- CuNd₂RbS₄ (space group Cmcm, no. 63): r2SCAN meta-GGA field gradient Vzz (Rb) -1.87 ×10²¹ V/m², field gradient's asymmetry (Rb) 0.20, quadrupole coupling size (Rb) 6.05 MHz, highest NQR line (Rb) 3.04 MHz, field gradient Vzz (Cu) -2.28 ×10²¹ V/m², field gradient's asymmetry (Cu) 0.61
- AlAtPo (space group P2₁/c, no. 14): r2SCAN+rVV10 field gradient Vzz (Al) -0.58 ×10²¹ V/m², field gradient's asymmetry (Al) 0.81, quadrupole coupling size (Al) 2.05 MHz, highest NQR line (Al) 0.558 MHz, field gradient Vzz (Po) -25.5 ×10²¹ V/m², field gradient's asymmetry (Po) 0.66
- MoO₃ (space group Cmcm, no. 63): r2SCAN+rVV10 field gradient Vzz (Mo) -9.94 ×10²¹ V/m², field gradient's asymmetry (Mo) 0.93, quadrupole coupling size (Mo) 5.29 MHz, highest NQR line (Mo) 1.42 MHz
- InN₄ReSr₂ (space group P1̄, no. 2): r2SCAN meta-GGA field gradient Vzz (In) -16.3 ×10²¹ V/m², field gradient's asymmetry (In) 0.44, quadrupole coupling size (In) 305 MHz, highest NQR line (In) 50.0 MHz, field gradient Vzz (Re) 10.9 ×10²¹ V/m², field gradient's asymmetry (Re) 0.61
- OsSc₂Tl (space group P4/mmm, no. 123): r2SCAN meta-GGA field gradient Vzz (Sc) 1.37 ×10²¹ V/m², field gradient's asymmetry (Sc) 0.00, quadrupole coupling size (Sc) 7.29 MHz, highest NQR line (Sc) 1.56 MHz, field gradient Vzz (Tl) -4.94 ×10²¹ V/m², field gradient's asymmetry (Tl) 0.00
- Ga₂SSe₂ (space group Cc, no. 9): r2SCAN meta-GGA field gradient Vzz (S) -10.8 ×10²¹ V/m², field gradient's asymmetry (S) 0.15, quadrupole coupling size (S) 18.1 MHz, highest NQR line (S) 9.06 MHz
- Nb₃O₁₂Ta₂ (space group Pbcn, no. 60): r2SCAN meta-GGA field gradient Vzz (Ta) 3.86 ×10²¹ V/m², field gradient's asymmetry (Ta) 0.32, quadrupole coupling size (Ta) 296 MHz, highest NQR line (Ta) 62.8 MHz
- Br₆In₂Tl₃ (space group C2/m, no. 12): r2SCAN+rVV10 field gradient Vzz (In) -8.88 ×10²¹ V/m², field gradient's asymmetry (In) 0.28, quadrupole coupling size (In) 166 MHz, highest NQR line (In) 27.4 MHz
- Ba₂NP₂Ru₂ (space group C2/m, no. 12): r2SCAN meta-GGA field gradient Vzz (Ba) -4.05 ×10²¹ V/m², field gradient's asymmetry (Ba) 0.84, quadrupole coupling size (Ba) 23.1 MHz, highest NQR line (Ba) 12.8 MHz, field gradient Vzz (Ru) -2.25 ×10²¹ V/m², field gradient's asymmetry (Ru) 0.54
- BaScCr2O8 (space group P-3m1): r2SCAN+U field gradient Vzz (Ba) -15.6 ×10²¹ V/m², field gradient's asymmetry (Ba) 0.01, quadrupole coupling size (Ba) 89.0 MHz, highest NQR line (Ba) 44.5 MHz, field gradient Vzz (Sc) -2.20 ×10²¹ V/m², field gradient's asymmetry (Sc) 0.04
- Ba₃Br₂O₆Se₂ (space group C2/c, no. 15): r2SCAN meta-GGA field gradient Vzz (Se) -35.3 ×10²¹ V/m², field gradient's asymmetry (Se) 0.14, field gradient Vzz (Br) -3.94 ×10²¹ V/m², field gradient's asymmetry (Br) 0.96, quadrupole coupling size (Br) 29.4 MHz, highest NQR line (Br) 16.8 MHz
- IrPY (space group I4₁md, no. 109): r2SCAN meta-GGA field gradient Vzz (Y) -2.54 ×10²¹ V/m², field gradient's asymmetry (Y) 0.27, field gradient Vzz (P) 0.53 ×10²¹ V/m², field gradient's asymmetry (P) 0.95
- La₂Pd₉Sn₄ (space group P3̄m1, no. 164): r2SCAN meta-GGA field gradient Vzz (La) -5.86 ×10²¹ V/m², field gradient's asymmetry (La) 0.00, quadrupole coupling size (La) 29.2 MHz, highest NQR line (La) 6.26 MHz
- Cl₈MnRb₆ (space group Fm3̄m, no. 225): r2SCAN+U+rVV10 field gradient Vzz (Rb) 4.17 ×10²¹ V/m², field gradient's asymmetry (Rb) 0.62, quadrupole coupling size (Rb) 13.4 MHz, highest NQR line (Rb) 7.14 MHz, field gradient Vzz (Mn) 0.00 ×10²¹ V/m²
- Au₅In₂Pd (space group Pbam, no. 55): r2SCAN meta-GGA field gradient Vzz (Pd) -5.16 ×10²¹ V/m², field gradient's asymmetry (Pd) 0.13, quadrupole coupling size (Pd) 82.3 MHz, highest NQR line (Pd) 24.6 MHz, field gradient Vzz (In) 1.25 ×10²¹ V/m², field gradient's asymmetry (In) 0.08
- Ti₂WZn (space group P4/mmm, no. 123): r2SCAN meta-GGA field gradient Vzz (Ti) 1.17 ×10²¹ V/m², field gradient's asymmetry (Ti) 0.00, quadrupole coupling size (Ti) 6.99 MHz, highest NQR line (Ti) 1.50 MHz, field gradient Vzz (W) 23.7 ×10²¹ V/m², field gradient's asymmetry (W) 0.00
- AgClF₆K₂ (space group P1̄, no. 2): r2SCAN meta-GGA field gradient Vzz (Cl) 73.5 ×10²¹ V/m², field gradient's asymmetry (Cl) 0.02, quadrupole coupling size (Cl) 145 MHz, highest NQR line (Cl) 72.6 MHz
- C15H11BrO (space group P-1): r2SCAN+rVV10 field gradient Vzz (O) -17.4 ×10²¹ V/m², field gradient's asymmetry (O) 0.16, quadrupole coupling size (O) 10.8 MHz, highest NQR line (O) 3.21 MHz, field gradient Vzz (Br) 73.2 ×10²¹ V/m², field gradient's asymmetry (Br) 0.12
- AsRuTi (space group P6̄2m, no. 189): r2SCAN meta-GGA field gradient Vzz (Ti) -2.04 ×10²¹ V/m², field gradient's asymmetry (Ti) 0.39, quadrupole coupling size (Ti) 12.2 MHz, highest NQR line (Ti) 2.58 MHz, field gradient Vzz (Ru) -3.06 ×10²¹ V/m², field gradient's asymmetry (Ru) 0.76
- Ni3Pd2Cu (space group C2/m): r2SCAN meta-GGA field gradient Vzz (Cu) 1.80 ×10²¹ V/m², field gradient's asymmetry (Cu) 0.59, quadrupole coupling size (Cu) 9.58 MHz, highest NQR line (Cu) 5.06 MHz
- CsNpS₅Sc (space group Cmcm, no. 63): r2SCAN+rVV10 field gradient Vzz (Cs) 5.97 ×10²¹ V/m², field gradient's asymmetry (Cs) 0.11, quadrupole coupling size (Cs) 0.495 MHz, highest NQR line (Cs) 0.106 MHz, field gradient Vzz (Sc) -1.36 ×10²¹ V/m², field gradient's asymmetry (Sc) 0.70
- CdS₄Tl₂U (space group P2/m, no. 10): r2SCAN+rVV10 field gradient Vzz (Cd) 3.02 ×10²¹ V/m², field gradient's asymmetry (Cd) 0.63
- SrLaAg3 (space group Cmcm): r2SCAN meta-GGA field gradient Vzz (Sr) -0.85 ×10²¹ V/m², field gradient's asymmetry (Sr) 0.65, quadrupole coupling size (Sr) 6.26 MHz, highest NQR line (Sr) 1.01 MHz, field gradient Vzz (La) -0.55 ×10²¹ V/m², field gradient's asymmetry (La) 0.86
- FrPdPo (space group C2/m): r2SCAN+rVV10 field gradient Vzz (Po) -78.5 ×10²¹ V/m², field gradient's asymmetry (Po) 0.23